monoclinic Bi$_2$SO$_6$ (#15) by r²SCAN+D3(BJ) -> effective mass of electrons 0.54 m₀
Al3P2As (I-4m2), +3% biaxial strain in the (001) plane, other dimensions held by GFN1-xTB (tight binding) -> strain energy 16.97 meV per atom, average of the two in-plane principal stresses (tension taken as positive) 3.894 GPa
monoclinic TeOS (#11) by HSE06+D3(BJ) -> cell volume per atom 17.6 Å3/atom
rhombohedral ZnInAsSe (#160) by PBEsol+D3 (remark: without LO-TO splitting) -> highest Γ-point phonon frequency 247 cm⁻¹
tetragonal SiSe$_2$ (silicon diselenide) (#122), external pressure of 3 GPa by DFT-HSE06 -> calculated band gap E$_g$ 2.99 eV [experiment: SiSe2 (phase not stated) at ambient pressure: band gap 2.4 eV]
tetragonal Ba$_2$Sr$_2$Bi$_2$O (#139) by vdW-DF3-opt1 -> Debye temperature from elastic constants 194.1 K
HfSiO4 (I41/a), on the lattice of TiSiO4 by DFT-r2SCAN -> lowest optical-branch frequency at the BZ center (negative for an imaginary mode) 166.9 cm⁻¹, average electronic part of the relative permittivity 3.993, orientationally averaged refractive index in the long-wavelength limit 1.998, birefringence Δn (n$_e$ − n$_o$) 0.005 [experiment: unstrained HfSiO4 (phase not stated): electronic permittivity 3.8]
MgCd2SSe2 (P3m1) by PET-OMat-S (machine-learned potential) -> E$_f$ -0.74 eV/atom
rhombohedral MgS (magnesium sulphide) (#160) by DFT-r2SCAN -> lowest optical-branch frequency at the BZ center (negative for an imaginary mode) 47.68 cm⁻¹, average electronic part of the relative permittivity 3.760, orientationally averaged refractive index in the long-wavelength limit 1.939, birefringence Δn (n$_e$ − n$_o$) 0.007 [experiment: MgS (B1, Fm-3m): refractive index 2.271 (at 589 nm); MgS (rock-salt, Fm-3m): electronic permittivity 5.11]
monoclinic PdPt (#12) by EAM (force field) (remark: without LO-TO splitting) -> highest Γ-point phonon frequency 208 cm⁻¹
cubic Ti$_4$NiPt$_3$Ge$_4$ (#215) by DFT-r2SCAN -> hole effective mass (harmonic mean over directions) 0.659 m₀, polycrystalline shear modulus in the Voigt-Reuss-Hill approximation 72.52 GPa, Hill-averaged Young's modulus 189.7 GPa, highest Γ-point phonon frequency of the simulation cell 302.5 cm⁻¹, enthalpy of mixing ΔH$_{mix}$ from the F$\bar{4}$3m end members TiPtGe and TiNiGe 14.73 meV per atom, Poisson's ratio (Voigt–Reuss–Hill average) 0.308
TbMn2B2 (I4/mmm) by DFT-HSE06 (remark: not the ground state; doubtful) -> cell volume per atom 14.0 Å3/atom
tetragonal LaCoAl$_6$ (#123) by DFT-PBEsol -> C$_{33}$ 165.5 GPa, C$_{44}$ 57.17 GPa, Poisson's ratio (Voigt–Reuss–Hill average) 0.242, polycrystalline longitudinal elastic wave velocity v$_l$ 6.401 km s⁻¹, aggregate shear-wave velocity V$_S$ 3.732 km s⁻¹, Debye temperature from elastic constants 468.1 K
SnO2 (C2/m) by DFT-PBEsol -> highest Γ-point phonon frequency of the simulation cell 729.5 cm⁻¹
tetragonal Cu$_2$Ag$_2$Al (#139) by PET-MAD-S 1.6 (machine-learned potential) -> bulk modulus K 107 GPa
orthorhombic ordered LaGe$_{0.5}$Si$_{0.5}$ (#38) by PET-OMAD-S (machine-learned potential) -> polycrystalline shear modulus in the Voigt-Reuss-Hill approximation 22.32 GPa, Hill-averaged Young's modulus 60.24 GPa, Poisson's ratio (Voigt–Reuss–Hill average) 0.350, polycrystalline longitudinal elastic wave velocity v$_l$ 3.972 km s⁻¹, aggregate shear-wave velocity V$_S$ 1.909 km s⁻¹, Debye temperature from elastic constants 216.6 K